Calculated properties

α-cristobalite SiO2(101) with 4.9 single silanols per nm², reaction O-H* + SiMe3(NMe2) + H2O → O-SiMe3* + HNMe2 + H2O (first ligand exchange), 1.63 nm² cell by rev-vdW-DF2//r2SCAN+rVV10 (remark: not checked against measurements) -> co-adsorption energy of both molecules before reaction (negative if bound) -1.61 eV, reaction energy (from the separated reactants to the separated products) -0.91 eV, reaction energy (from the separated reactants to the adsorbed products, before desorption) -1.86 eV, desorption energy of both gaseous products 0.95 eV
H/Si(111) at a coverage of one H on every top-layer Si atom, etch step (*Si)Si(OH)3 + H2O(g) + H2O(g) → *SiH + H2O(g) + Si(OH)4(g) (H2O breaking the last Si-Si back bond, with a second H2O as the proton's relay; once the site has reacted with 2 H2O), in-plane cell area of 1.15 nm² by HSE06-D3(BJ)//r2SCAN+rVV10 with a ωB97M-V cluster correction (remark: not checked against measurements) -> co-adsorption energy of both molecules before reaction (negative if bound) -0.92 eV